Simulation summary

RPBE//r²SCAN+rVV10 predicts that the etch step (*Ge)2GeF2 + Br(g) → (*Ge)GeBrF2 + *Ge• (Br• breaking the Ge-Ge back bond; once the site has reacted with 1 F2) on Ge(111) with a full layer of F, one on each top Ge atom (1.25 nm² slab cell) (remark: not checked against measurements; an adsorbed atom starts beneath the surface; its electronic state is in doubt; without the halogen atom's spin-orbit coupling) has a ΔE_rxn (separated reactants → product) of -1.29 eV.

HSE06 on r²SCAN geometries predicts that the recoil ejection of Hf from the surface of S-substituted reconstructed clean monoclinic HfO₂(001), with 8.5 S per nm² on O sites (outward kick perpendicular to the surface on the Hf atom (2 Hf-O plus 4 Hf-S surface bonds, 1.38 Å below the top atom), 1.06 nm² supercell at 0 K) (remark: not checked against measurements) has a ΔE for removal of neutral Hf to infinity (all atoms frozen) of 18.12 eV.

rev-vdW-DF2 predicts that the band of the O-H stretch of weakly hydrogen-bonded OH bonded to Si (the lower in wavenumber of 2 such; one mode per cell) at the reacting site before the step O-HfI3* + NH3 → O-HfI2(NH2)* + HI (earlier: HfI4 binds at O-H and loses I as HI) on hydroxylated α-cristobalite SiO₂(101) (single silanols, 4.9 OH/nm²) (1.6 nm² per periodic cell) (remark: not checked against measurements) has an IR band intensity per simulation cell (electric field along the surface normal) of 130 km/mol.

one-shot HSE06 on r²SCAN+rVV10 orbitals and geometries gives an unsupported (101) thin film of I41/amd anatase TiO₂ with a thickness of 6 metal-atom layers (bare 2×1 supercell of 39 Å² with 1 La substituting for Ti and 1 interstitial H, dopants at mid-film) (remark: not checked against measurements) a solution energy (taking up hexagonal La2O3 and H2O and giving off rutile TiO2) of 1.425 eV per La.

detailed balance with unit sticking on r²SCAN+rVV10//rev-vdW-DF2 predicts that SiI₄/CoSi₂(110) with mixed Co/Si termination (remark: the same calculation in rev-vdW-DF2 missed its lab check on binding energies) has a log10(k_des/s⁻¹) at 200 °C of 3.4, a log10(k_des/s⁻¹) at 300 °C of 5.6 and a log10(k_des/s⁻¹) at 400 °C of 7.2.

binary-encounter-Bethe (BEB) theory on G0W0 levels//ωB97X-D3(BJ) gives gaseous Sn(acac)2 (name: bis(acetylacetonato)tin) (remark: this method missed its lab check) a peak value of the total electron ionisation cross-section Q_ion of 36.0 Å².

r²SCAN-D4//ωB97X-D3(BJ) predicts that the gas-phase dissociative electron attachment e⁻ + CrO2(NEtMe)2 → CrO(NEtMe)2⁻ + O (remark: not checked against measurements; the double hybrid and the other functionals disagree) has a thermodynamic threshold energy at 0 K of 4.65 eV.

HSE06 on r²SCAN geometries predicts that an In atom (bonded to 6 O; 3.67 Å from the defect) at an O vacancy (charge +2; the missing O was bonded to 2 In and 2 Zn; nearest metals Zn at 2.1 Å, In at 2.3 Å, Zn at 2.5 Å, In at 3.0 Å and In at 3.6 Å) in amorphous ternary oxide containing indium and zinc in a mole ratio of 1 to 1 (remark: such values missed their lab check, which had only other elements; a learned potential made the glass; includes a lasting rearrangement of the glass) has a ¹¹⁵In NQCC (C_Q) of -81 MHz.

r²SCAN+rVV10 gives a C atom (in a molecule with no bond to the surface; bonded to H, O and C) of intact adsorbed butanal on hydroxylated α-Al₂O₃(0001) termination with 15.3 μ-OH/nm² (at a coverage of 0.73/nm²) a r(C-H) of 1.11 angstrom, a r(C-O) of 1.22 angstrom, a C-C bond distance of 1.49 angstrom and a z − z(top heavy atom of the adsorbate-free surface) of 2.6 angstrom.

RPBE//rev-vdW-DF2 gives (CH₃)₂NNH₂ on Ir(111) with 2.5 Me-amd nm⁻² preadsorbed (1.61 nm² cell, Me-amd: N,N'-dimethylacetamidinate) (remark: the same calculation in rev-vdW-DF2 missed its lab check on clean surfaces; the clean surface's cell may differ in width) a ΔE_ads relative to the clean surface (positive = weaker adsorption) of 1.15 eV.

DFT-r2SCAN gives Cd on Ni's site in Ni3Si (Pm-3m) (remark: not checked against measurements) a dissolution energy of Cd with elemental bulk Cd and Ni as reference states of 2.17 eV.

ωB97M-V/SMD//B3LYP-D4 predicts that the intermediate in the aqueous cleavage of the Si-O bond of Si(OH)3-OTi(OH)3 (a cluster model of a silicate of Ti) by HF2⁻ (3 further explicit waters, etchant at 1 mol/L, associative path; at this point: adduct) has a WBI of the Si–O bond to the leaving group of 0.54.